Q: What does DFT (PBEsol) give for wurtzite MgTe?
A: The elastic constant C13 is 26.25 GPa, the elastic constant C33 is 56.24 GPa, the elastic constant C44 is 9.85 GPa, the Poisson's ratio (Hill average) is 0.361, the longitudinal speed of sound in a polycrystal is 3.687 km/s and the transverse speed of sound in a polycrystal is 1.717 km/s.

Q: What does DFT-LDA give for Zn6NPBi2 (Fm-3m) (remark: doubtful)?
A: The density of states within about 0.2 eV of the Fermi level is 0.475 states/eV per atom.

Task: estimate the MACE-MPA-0 (machine-learned potential) result for SnNiMn (#194).
Answer: volume 15.4 Å³/atom

Q: What does MEAM (force field) give for Ni5Fe2Cr (#139) (ε_biax = -3% in the (001) plane, all other strains zero)?
A: The energy relative to the unstrained cell is 28.53 meV/atom and the mean in-plane stress, positive in tension is -14.52 GPa.

Q: What does SG4 give for Cd4HgZnTe6 (P3m1)?
A: The lowest optical phonon at the zone centre (negative if imaginary) is 16.04 cm⁻¹.

Task: estimate the DFT (PBEsol) result for RhPtW6 (#123) (at 1.5 GPa).
Answer: calculated band gap 0.00 eV

Task: estimate the WC result for TiFe2Cd (P4/mmm) (remark: doubtful).
Answer: density of states within about 0.2 eV of the Fermi level 1.119 states/eV per atom, mean Fermi velocity 1.965 10⁵ m/s, spin polarisation near the Fermi level -40.37 % and largest spin moment on one atom 1.978 μB

Task: estimate the GFN1-xTB (tight binding) result for Cu2AgCl4 (#111) (at 1 GPa).
Answer: calculated band gap 0.00 eV